Simulation summary

compound; space group; theory; wavelength (dip in reflectance) [nm]; reflectance (dip in reflectance) [%]
NiPdCuSb; F-43m; r2SCAN meta-GGA; 630; 34
ScPdCu; Cmcm; r2SCAN meta-GGA; 510; 42
BaZn4Ge3; P4/mmm; r2SCAN meta-GGA; 600; 52
MgZr3Tc2; P4/mmm; r2SCAN meta-GGA; 520; 50
ZrZnGe; P4/nmm; r2SCAN meta-GGA; 390; 47
B2 YMg; -; r2SCAN meta-GGA; 510; 51
Sc6Ru5In; Immm; r2SCAN meta-GGA; 480; 40
ScNiRhAl; F-43m; r2SCAN meta-GGA; 600; 35
TiPd2Pt3; Cmmm; r2SCAN meta-GGA; 720; 60
scandium monogermanide (ScGe); Pnma; r2SCAN meta-GGA; 730; 42
Fe3Ni4Al; I4/mmm; r2SCAN meta-GGA; 720; 55
Y3Ir2PdIn3; P-62m; r2SCAN meta-GGA; 640; 46
Y3Pt7Ag2; R-3m; r2SCAN meta-GGA; 650; 58
RuPt2Al4; R-3m; r2SCAN meta-GGA; 660; 39
B2 AuZn; -; r2SCAN meta-GGA; 580; 65
Fe6CoPd; R-3m; r2SCAN meta-GGA; 430; 49
V2Mo3; R-3m; r2SCAN meta-GGA; 400; 54
Sc6PtAs2S3; C2/m; r2SCAN meta-GGA; 420; 30
LiRhAl2; Fm-3m; r2SCAN meta-GGA; 520; 31
LaPtAl5; P4/mmm; r2SCAN meta-GGA; 580; 49
PdPtAl3; P3m1; r2SCAN meta-GGA; 400; 38
SrMgIn; Pnma; r2SCAN meta-GGA; 460; 53
ScPdPt; P6_3/mmc; r2SCAN meta-GGA; 560; 44
HfCuZn; Immm; r2SCAN meta-GGA; 420; 43